Calculated properties

formula & symmetry & theory & volume per atom [Å³ per atom] \\
\hline
tetragonal Nb$_{5}$VSn$_{2}$ & P$\bar{4}$m2, tetragonal & r²SCAN+SOC & 18 \\